{"compound": "wurtzite GaN", "system": "N_Ga center, charge -1, spin 1/2, about Cs symmetry, nucleus: Ga with 4 N at 1.91 to 1.98 Å, 3.0 Å from the atom with the most spin, mean of 2 alike", "method": "PBEsol on HSE06 geometries", "quadrupole coupling eQVzz/h of ⁶⁹Ga [MHz]": 14.6, "net spin on the atom (in its Voronoi cell) [electrons]": 0.012}